First-principles data

The (101) facet of TaLiN<sub>2</sub> in I-42d was studied in r²SCAN (remark: may be polar), where its surface energy equals 1.92 J m-2. Within r²SCAN, Li2BaW2O8 in C2/c is found to have an elastic shear modulus of 15 GPa and an E-modulus of 40 GPa. In<sub>5</sub>AuS<sub>8</sub> in F-43m was studied in HSE, where its theoretical smallest direct band-gap energy E<sub>g</sub>,dir equals 0.71 eV. Within r²SCAN, from the optical spectrum, NbRaO<sub>3</sub> in Pm-3m is found to have a free-carrier plasma frequency ω<sub>p</sub> of 4.55 eV.